Simulation summary

r²SCAN ΔSCF on r²SCAN+rVV10 geometries gives a Ru atom (bonded to 5 C, and to 2 W of the surface) of intact adsorbed tricarbonyl(1,3-cyclohexadiene)ruthenium on adsorbate-free W(110) (surface coverage 0.88 nm⁻²) (remark: not checked against measurements; partly dissociated, with a bond stretched by over 18%; less sure for a transition metal in a compound) a core-level Ru 3d5/2 binding-energy shift (relative to Ru bonded to 7 C in gaseous Ru(chd)(CO)3, after adding the adsorbate-free surface's work function) of -2.29 eV, an initial-state part of the Ru 3d5/2 shift (relative to Ru bonded to 7 C in gaseous Ru(chd)(CO)3, after adding the adsorbate-free surface's work function) of 0.21 eV and a final-state (screening) part of the Ru 3d5/2 shift (relative to Ru bonded to 7 C in gaseous Ru(chd)(CO)3, after adding the adsorbate-free surface's work function) of -2.50 eV.

r²SCAN with semicore states predicts that a Zn atom (bonded to 4 O at 1.93 to 2.10 Å) in indium zinc oxide (amorphous, 1 In per 2 Zn) (sample 6, generated by quenching, no defect introduced) (remark: such values missed their lab check; a learned potential made the glass; the sign means little, as η is near 1) has a quadrupole coupling C_Q of ⁶⁷Zn of 17.2 MHz.

DFT-HSE06 gives an Al vacancy near the SiO$_2$/Al$_{0.25}$Ga$_{0.75}$N interface, polar faces of Al$_{0.25}$Ga$_{0.75}$N (interface 1, metal-polar (0001) surface of Al$_{0.25}$Ga$_{0.75}$N adjoining SiO$_2$: site 3.1 Å within Al$_{0.25}$Ga$_{0.75}$N, bonded to 4 N) (remark: one site in one model; not converged with the cell's size; this method missed its lab check) an effective correlation energy U (charge -1) of 0.58 eV.

DFT-r2SCAN predicts that the bound F–vacancy pair, with the vacancy on the O site, in RuO$_2$ [P4$_2$/mnm, tetragonal] (fluorine with 3 Ru and 1 O in its coordination shell) (remark: run without spin, though r2SCAN would give the crystal moments) has a shortest F-Ru distance of 2.06 Å, a shortest F-O distance of 2.51 Å and a distance of F from the nearest ideal O site (a vacated one) of 0.03 Å.

DFT-r2SCAN predicts that a Zn atom (bonded to 4 O and 1 H; to 4 O without the defect; 2.04 Å from the defect) at an O vacancy with one H 4.2 Å away (charge -1; as H on metal; the missing O was bonded to 1 In and 3 Zn; the metals nearest to the vacant site are Ga at 1.5 Å, In at 1.8 Å, Zn at 2.5 Å, Zn at 2.6 Å and Zn at 3.3 Å) in amorphous multicomponent oxide with In, Ga and Zn cations in a mole ratio of 1:1:4 (remark: not checked against measurements; a learned potential made the glass; metals trap two of the electrons, and in HSE06 such forms are almost never as stable as charge +1; without the cell's charged background, about 0.2 eV higher per unit of positive charge; with the core hole its sign may differ) has an initial-state Zn 1s binding-energy shift (relative to its element's mean in the defect-free film) of -0.17 eV and an initial-state Zn 1s binding-energy shift (relative to the same atom without the defect) of 0.35 eV.

rev-vdW-DF2//r²SCAN+rVV10 gives the reaction O-H* + SiMe(NMe2)3 → O-SiMe(NMe2)2* + HNMe2 (first ligand exchange) on (0001) surface of α-Al$_2$O$_3$, hydroxylated with 15.3 bridging OH per nm² (slab area 1.37 nm² per cell) (remark: r2SCAN+rVV10 missed its lab check on barriers) an activation barrier (from the adsorbed state) of 2.03 eV, a transition-state energy (relative to the separated reactants) of 1.30 eV, a reverse barrier (from the adsorbed products) of 2.42 eV and an overall barrier (largest rise from any state to a later one, desorption included) of 2.03 eV.

PBEsol on r²SCAN geometries gives vacancy-mediated migration of Ag in ZrB$_2$ [P6/mmm, hexagonal] (substitutional on the Zr site, paired with a Zr vacancy, chemical potentials limited by the elemental phases or spontaneous vacancy formation, competing compounds neglected) (remark: the same calculation in r2SCAN missed its lab check; may not be converged with the cell's size; diffusion in real samples may be far faster) an activation energy of diffusion with equilibrium vacancies (Zr-rich) of 10.47 eV and an activation energy of diffusion with equilibrium vacancies (B-rich) of 7.23 eV.

scalar-relativistic CCSD(T) gives the osmium–iridium neutral-atom pair in isolation (lowest-lying state found, unrestricted orbitals) (remark: unlike r2SCAN's) a net number of unpaired spins (1.2 Å apart) of 1 and a net number of unpaired spins (1.8 Å apart) of 1.

r²SCAN+rVV10 gives a freestanding (101)-oriented ZrO$_2$ thin film 4 cation layers thick, cut from the ferroelectric orthorhombic Pca2_1 phase (polar along c, each face carrying 3 H$_2$O per 37 Å² cell, with 1 H⁺ fewer on the positive face and 1 more on the negative face) (remark: not checked against measurements; the bare film is only metastable) an energy change from the bare film (per cell, taking up H2O, negative if favorable) of -9.626 eV.

harmonic transition-state theory on r²SCAN+rVV10//rev-vdW-DF2 gives Co(tmeda)(C$_2$H$_5$)Cl* + H* → Co(tmeda)Cl* + C$_2$H$_6$* over Co(0001) (tmeda: tetramethylethylenediamine) (remark: the same calculation in rev-vdW-DF2 missed its lab check on barriers; its magnetic state may differ from rev-vdW-DF2's; the barrier may be far too high, as the path may not begin at the reactant's lowest pose; further bonds break past the saddle) a log10 of the forward rate constant in s⁻¹ (200 °C, per site at unit coverages) of -4.0, a log10 of the forward rate constant in s⁻¹ (300 °C, per site at unit coverages) of -1.2 and a log10 of the forward rate constant in s⁻¹ (400 °C, per site at unit coverages) of 0.8.

binary-encounter-Bethe (BEB) theory on Hartree-Fock orbitals with an ωB97M-V threshold predicts that gaseous PtI4 (name: platinum tetraiodide) (remark: not checked against measurements; its ionization threshold is unsure) has a total electron-impact ionization cross section at 10 eV of 0.298 Å².

DFT-HSE06 predicts that a Ge dangling bond (backed by three Ge) near the interface of SiO2 on Ge(001) (0.7 Å into the Ge from interface 1, total charge 0, reaction: Ge• + NH3 → Ge-NH2 + H) (remark: one path at one site in one model; the bonds that change differ from those named; the released atom ends up bonded, not free; more than one step, with one saddle converged; not checked against measurements) has an energy of the transition state relative to the neutral dangling bond alone and NH3 in the gas of 1.94 eV.

DFT-HSE06 predicts that a vacancy of Mo beside O on Te's site in free-standing monolayer 2H-MoTe2 (remark: a charge is only barely stable; such values missed their lab check) has a transition level above valence band (+1/0) of 0.14 eV, a transition level below conduction band (+1/0) of 1.43 eV and a transition level relative to the vacuum level (+1/0) of -5.08 eV.

B3LYP-D4/C-PCM predicts that the earliest first-order saddle point in the aqueous hydrolysis of the Si-Si linkage of Si(SiH$_3$)(OH)$_2$-SiH$_3$, a cluster representing silicon (6 further explicit waters, in pure water, associative path; at this point: Si-O forms and H transfer) has a Si-Si distance (bond to the leaving group) of 2.435 Å, a magnitude of the imaginary frequency of 562 cm-1, a Si-O distance (forming bond) of 1.955 Å and an angle between the forming bond and the bond to the leaving group of 175 degrees.

RPBE//r²SCAN+rVV10 predicts that the reaction H2O(g) → OH* + H* (dissociative adsorption) at the two atoms of one dimer (bare Si and bare Si) on otherwise H-passivated 3C-SiC(001)-2×1 (periodic surface cell, 1.52 nm²) (remark: not checked against measurements) has an adsorption energy before reaction (negative if bound) of -0.64 eV and a reaction energy (from the separated reactants to the product) of -3.16 eV.

DFT-r2SCAN gives N$_{\mathrm{i}}$ diffusion in cassiterite (SnO$_2$) (path: the lowest for long-range travel along one line, charge +3) (remark: not checked against measurements) a lowest principal value of the saddle's elastic dipole less the ground state's orientation average (positive if it expands the crystal) of -10.4 eV, a middle principal value of the saddle's elastic dipole less the ground state's orientation average (positive if it expands the crystal) of -4.5 eV and a highest principal value of the saddle's elastic dipole less the ground state's orientation average (positive if it expands the crystal) of 3.9 eV.

DFT-r2SCAN predicts that a missing Si atom near the SiO$_2$/4H-SiC(1-100) interface (1.1 Å into the 4H-SiC from interface 2, at a site bonded to 3 C + 1 O, Fermi level at the VBM of 4H-SiC, against Si) (remark: one site in one model; includes a wider rearrangement of the stack; its rebonding leaves an atom further out short of a bond; not converged with the cell's size; not checked against measurements) has a formation energy (charge -3) of 13.74 eV and a formation energy (charge -4) of 17.24 eV.

LAK with a full core hole on r²SCAN geometries gives an O atom (neighbours Zn at 1.97 Å (which has 4 O), Zn at 1.99 Å (4 O), In at 2.07 Å (5 O), In at 2.20 Å (6 O)) in amorphous multicomponent oxide with In, Ga and Zn cations in a mole ratio of 5:1:3 (quenched structure 6, no defects, broadening of 1 eV, energy axis shifted so the ZnO peak matches experiment) (remark: not checked against measurements; a learned potential made the glass) a peak cross-section of the O K-edge absorption (1st of 2 peaks) of 1.10 Mb and a peak cross-section of the O K-edge absorption (2nd of 2 peaks) of 0.80 Mb.

harmonic transition-state theory on rev-vdW-DF2 predicts that the bond-breaking step that turns adsorbed CH$_3$C into adsorbed CH$_2$C plus hydrogen adatom on Co/Si-terminated CoSi$_2$(110) (remark: this method missed its lab check on barriers) has a log10 of the forward rate constant in s⁻¹ (200 °C) of 2.9, a log10 of the forward rate constant in s⁻¹ (300 °C) of 4.5, a log10 of the forward rate constant in s⁻¹ (400 °C) of 5.6 and a log10 of the backward rate constant in s⁻¹ (300 °C, per site at unit coverages) of 9.5.

ωB97M-V/SMD//B3LYP-D4 predicts that the aqueous cleavage of the Si-C bond of SiF3-CH2NH2 (a cluster model of a low-k film, as made or after a plasma) by HF (3 further explicit waters, etchant at 1 mol/L, associative path) (remark: this method missed its lab check) has a Gibbs energy barrier at 25 °C (largest rise from the reactants or any minimum reached first, even off the path) of 117.9 kJ/mol, a log10 of the Eyring rate per bond in s⁻¹ (25 °C, 1 mol/L of etchant) of -7.9 and a log10 of the second-order Eyring rate constant per bond in L mol⁻¹ s⁻¹ (25 °C, dilute limit) of 4.6.

PBE0-D3(BJ)/SMD//B3LYP-D4 predicts that the aqueous cleavage of the Hf-O bond of Hf(OH)F2-OHf(OH)3 (a cluster model of HfO2) by acid hydrolysis with H3O⁺ (3 further explicit waters, etchant at 1 mol/L, hydrolysis) (remark: this method missed its lab check; the change with temperature is unreliable; the metal has fewer neighbors than in many solids, so may react far more easily than its film; the metal may hold too few waters; ωB97M-V's barriers on metals are below measured ones; forms with a further bridge, which can be much lower, were left out) has a log10 of the Eyring rate per bond in s⁻¹ (80 °C, 1 mol/L of etchant) of 3.5 and a log10 of the Eyring rate per bond in s⁻¹ (160 °C, 1 mol/L of etchant) of 5.2.

DFT-r2SCAN gives the (Cr$_{\mathrm{i}}$–B$_{\mathrm{Si}}$) defect complex in diamond cubic Si (charge +1, Cs but nearly C3v symmetry, atom: the defect's B, with 4 Si and 1 Cr as neighbours) (remark: a nearby empty level may soften the modes too much) a single-atom (Einstein) wavenumber (stiffest axis, with all other atoms held) of 619 cm-1, a single-atom (Einstein) wavenumber (middle axis, with all other atoms held) of 472 cm-1 and a single-atom (Einstein) wavenumber (softest axis, with all other atoms held) of 446 cm-1.

DFT-r2SCAN predicts that the 11 non-hydroxyl O atoms (those within 4 Å of the defect) at interstitial H (charge -1; as a hydroxyl; nearest metals Ga at 2.4 Å, Ga at 2.7 Å, Ga at 2.7 Å, Zn at 2.7 Å and Zn at 2.7 Å) in amorphous multicomponent oxide with In, Ga and Zn cations in a mole ratio of 1:3:2 (remark: not checked against measurements; a learned potential made the glass; metals trap two of the electrons, and in HSE06 such forms are almost never as stable as charge +1; includes a lasting rearrangement of the glass; without the cell's charged background, about 0.2 eV higher per unit of positive charge) has a mean initial-state O 1s binding-energy shift (relative to the same atoms without the defect) of -0.14 eV.

DFT-HSE06 gives an O vacancy with added N near the interface of amorphous Al$_2$O$_3$ on β-Ga$_2$O$_3$(-201) (a-Al$_2$O$_3$ side of interface 2, d = 0.7 Å) (remark: one site in one model; a metastable level; includes a wider rearrangement of the stack; an unsure charge correction; this method missed its lab check) a transition level above valence band of β-Ga2O3 (+5/+4) of 1.95 eV.